Calculated properties

cubic BAs (F-43m, no. 216) (isotropic in-plane tensile strain, (111) orientation, out-of-plane lattice spacing optimized) was studied in RPBE (remark: not checked against measurements), where its theoretical biaxial strength at the first true-stress peak equals 24.2 GPa and its nominal equibiaxial strain at the stress maximum equals 18 %. tetragonal Al3Nb (I4/mmm, no. 139) (D0₂₂, equal biaxial tensile strain within the (110) plane, zero stress along the plane normal) was studied in PBEsol (remark: not checked against measurements; in r2SCAN an instability sets in before the peak), where its theoretical biaxial strength at the first true-stress peak equals 24.5 GPa and its nominal equibiaxial strain at the stress maximum equals 18 %.